DFT results

PBE run on rocksalt neptunium antimonide finished: maximum local magnetic moment = 3.70 μ_B, μ_0M_s = 0.76 T, spin polarization ratio at the Fermi energy (absolute value) = 98 %, min(E_non-FM) − E_FM = 9.1 meV per magnetic atom [experiment: ordered moment 2.5 μB (NaCl type, for Np)]
HSE06 run on Cs2LiScF6 (space group Fm-3m) finished: magnetic moment per atom = 0.00 μB/atom
PBE run on HgMoO4 (space group C2/c) finished: theoretical smallest direct band-gap energy E_g,dir = 2.57 eV
r2SCAN+U run on Li2MoO3 (space group C2/m) finished: magnetic moment per atom = 0.00 μB/atom